Calculated properties

[HSE06] alpha-Al2O3 (R-3c), oxygen self-interstitial (O(i)), charge -1, spin 1/2, about C2 symmetry, nucleus: Al with 6 O at 1.84 to 2.06 Å, 1.84 Å from the atom with the most spin, mean of 2 alike (remark: this charge is never the stable one; the isotropic part lacks core polarization): principal ²⁷Al hyperfine coupling of smallest magnitude = -11.2 MHz, ²⁷Al principal hyperfine constant Aii (middle in magnitude) = -13.2 MHz, largest-magnitude principal value of the ²⁷Al hyperfine tensor = -13.8 MHz
[HSE06] AlN, vacancy–oxygen complex (V(Al)–O(N)), charge -1, spin 1/2, about C1 symmetry, nucleus: Al with 4 N at 1.87 to 1.90 Å, 1.87 Å from the atom with the most spin (remark: the isotropic part lacks core polarization): principal ²⁷Al hyperfine coupling of smallest magnitude = -26.4 MHz, ²⁷Al principal hyperfine constant Aii (middle in magnitude) = -29.2 MHz, largest-magnitude principal value of the ²⁷Al hyperfine tensor = -29.6 MHz